compound & space group & system & functional & remark & result & lab value \\
\hline
Ho3AuO6 & P-1, #2 & - & r²SCAN & 4f moments left out & total magnetic moment per atom 0.0 μ_B/atom & - \\
GeO2 & P-31m, #162 & - & rev-vdW-DF2 & - & total magnetic moment per atom 0.0 μ_B/atom & - \\
chalcopyrite-type ZnSiP2 & - & - & PBE & - & formation enthalpy -0.3 eV per atom & formation enthalpy = -123.9 kJ/mol \\
TlFeF4 & C2/c, #15 & - & a study of an altermagnet's splitting in HSE06 (with r²SCAN+U's k-mesh correction) & - & average altermagnetic spin splitting (HSE06) 0.067 eV & - \\
U2OSe2 & P212121, #19 & anion: Se & r²SCAN+rVV10 & - & hydrolysis reaction energy ΔE for H2Se generation -0.25 eV per H₂O & - \\
CsHgSF & C2/m, #12 & - & HSE06 & - & calculated electronic band gap 3.7 eV & - \\
YFeO2 & R-3m, #166 & double counting: following, kelvin: 600 & PBEsol+DMFT at 600 K & - & relative spectral weight of the magnetic ions at the poorer edge of that gap 74 % & - \\
Li7Pd & Fm-3m, #225 & - & r²SCAN & - & volume per atom 17 A^3/atom & - \\
PbFeF7 & C2/c, #15 & - & r²SCAN+U & - & volume per atom 14 A^3/atom & - \\
Rb4PdC16Cl6 & Cm, #8 & - & r²SCAN+rVV10 & - & formation enthalpy -0.7 eV per atom & - \\
Li3Mn2(PO4)3 & P21/c, #14 & - & r²SCAN+U & - & ρ 3.12 g/cc; energy relative to competing phases 16 meV atom⁻¹ & - \\
LaVOS2 & Pnma, #62 & - & r²SCAN & the magnetic order is undecided & maximum atomic magnetic moment μ_max 1.44 μB; magnetization 0.26 T; energy advantage of parallel spin alignment over the best alternative arrangement 2 meV per magnetic atom & - \\
GeNb2O6 & C2/c, #15 & - & r²SCAN & - & volume per atom 13 A^3/atom & - \\
Fe3Si2O5(OH)4 & P31m, #157 & - & r²SCAN+U & - & formation enthalpy -1.9 eV per atom & - \\
B20 ReSi & - & - & PBE & - & formation enthalpy -0.3 eV per atom & formation enthalpy = -42.6 kJ/mol (298 K) \\
MnNiGa2 & I4/mmm, #139 & - & r²SCAN & - & total magnetic moment per atom 0.0 μ_B/atom & - \\
Li3AgMn2S4 & I-4 & - & BEEF-vdW & - & ρ 3.16 g/cc & - \\
RuRhIn2 & Fm-3m & no spin & r²SCAN & - & compression modulus 179 GPa & - \\
CsPbI3 & R-3, #148 & - & DD-r²SCANH with spin-orbit coupling & - & excess of the smallest direct bandgap over the fundamental bandgap at the DD-r2SCANH level 0.19 eV & - \\
MoNi & Pmma, #51 & - & r²SCAN & - & ρ 9.97 g/cc; energy relative to competing phases 51 meV atom⁻¹; cohesive energy per atom 5.13 eV per atom; D(EF) 0.80 per eV per atom & - \\
BiThUN2 & P4/nmm, #129 & - & r²SCAN & - & formation enthalpy -1.6 eV per atom & - \\
Ca3Fe2O5Br2 & Fmm2, #42 & - & r²SCAN & - & formation enthalpy -2.4 eV per atom & - \\
CaIrNbO6 & P21, #4 & - & r²SCAN+rVV10 & - & maximum atomic magnetic moment μ_max 0.79 μB; magnetization 0.21 T; Fermi-level spin polarization magnitude 98 %; energy advantage of parallel spin alignment over the best alternative arrangement 45 meV per magnetic atom & - \\
Mn3GaAs & P4/nmm & - & r²SCAN & - & maximum atomic magnetic moment μ_max 3.99 μB; magnetization 0.00 T; Fermi-level spin polarization magnitude 0.0 %; energy advantage of parallel spin alignment over the best alternative arrangement -103.9 meV per magnetic atom & - \\
Rb4Cu2Fe4O9 & P-1, #2 & - & r²SCAN+rVV10 & - & formation enthalpy -1.6 eV per atom & - \\
CdMnBr4 & R-3m, #166 & - & PBEsol+DMFT at 600 K, paramagnetic & - & largest equal-time local moment along one axis in DMFT 4.88 μB; max. long-lived local moment mz (DMFT, PM phase) 4.9 μB; Eg (DMFT, paramagnetic) 2.9 eV & - \\
CoF3 & P4/mbm, #127 & - & r²SCAN+U & - & ρ 3.48 g/cc; energy relative to competing phases 18 meV atom⁻¹ & CoF3 (phase not stated): density = 3.88 g/cm³ (hexagonal crystals) \\
CuInI4 & I-4, #82 & - & PBE & - & ρ 4.25 g/cc; energy relative to competing phases -31 meV atom⁻¹; cohesive energy per atom 2.27 eV per atom & - \\
NaYHg2S4 & C2/m, #12 & - & r²SCAN & - & shear modulus G 16 GPa; Young's modulus 41 GPa & - \\
ZnGa2SiSb4 & I-4, #82 & - & HSE06+D3 & - & volume per atom 27 A^3/atom & - \\
CsRb3Cl4 & R-3m, #166 & - & evGW0 & - & calculated electronic band gap 8.7 eV & - \\
KHSO4 & P21/c, #14 & - & an optimally tuned hybrid & - & calculated electronic band gap 10.2 eV & - \\